Simulation summary

Ca4Mg3PbGe4 [P-43m] by DFT (PBE) -> ρ 3.711 g/cm^3, mean nearest-neighbour (NN) spacing 2.955 Å, lattice constant a 6.890 Å, average distance from Mg to its 4 nearest neighbors 2.956 Å, average distance from Pb to its 4 nearest neighbors 3.071 Å
InGaSb2 [Cm], (010) slab, 11.3 Å thick layer by DFT (PBEsol) -> work function Φ 4.40 eV